At the r2SCAN meta-GGA level, Ba3Sr2CaO6 (Pmm2) shows a maximum thickness-extensional electromechanical coupling k_t² of 5.1 %, a maximum longitudinal piezoelectric coefficient d33 of 13.5 pC/N, a piezoelectric coefficient e33 along the direction of its maximum of 1.36 C/m², a maximum effective transverse piezoelectric coefficient e31,f of 0.90 C/m², a maximum piezoelectric voltage constant g33 of 47.6 mV m/N and a max. harvester FoM e31,f²/ε of 2.9 GPa.